| Compound | Space group | Theory | Remark | CBM effective mass [m_0] |
|---|---|---|---|---|
| Sr₄SeTeS₂ | Cmmm, no. 65 | HISS+SOC | doubtful | 0.37 |
| PbCd₂S₃ | Imm2, no. 44 | LDA | doubtful | 0.44 |